| formula | case | method | remark | result |
|---|---|---|---|---|
| HCHO* → CH<sub>2</sub>* + O* on acac-precovered Ir(111) (3.1 acac/nm²) | 1.61 nm² cell, acac: acetylacetonate | rev-vdW-DF2 | this method missed its lab check on clean surfaces' barriers; the layer rearranges into a higher form than its reference, and a lower one may exist; the layer has a lower arrangement that the search missed; the barrier may be too high, as the path starts above the reactants' lowest state; the search may have missed a lower arrangement of the layer | reaction barrier measured from the adsorbed reactant 1.46 eV |
| elementary step CH<sub>3</sub>CH<sub>2</sub>I* ⟶ CH<sub>3</sub>CHI* + H* on a Ru(0001) surface precovered with hexafluoroacetylacetonate at 1.3 nm⁻² | 1.59 nm² cell, hfac: hexafluoroacetylacetonate | optB88-vdW//rev-vdW-DF2 | the same calculation in rev-vdW-DF2 missed its lab check on clean surfaces' barriers; only an estimate, as no saddle converged; further bonds break past the saddle | reaction barrier measured from the adsorbed reactant 0.69 eV; reverse activation barrier from the separately adsorbed products 0.80 eV |
| HCOOH* dissociation to HCOO* and H* on the Rh(111) surface at a Cp precoverage of 1.3 nm⁻² | 1.57 nm² surface supercell | optB88-vdW//rev-vdW-DF2 | the same calculation in rev-vdW-DF2 missed its lab check on clean surfaces' barriers | reaction barrier measured from the adsorbed reactant 0.25 eV; reverse activation barrier from the separately adsorbed products 1.04 eV |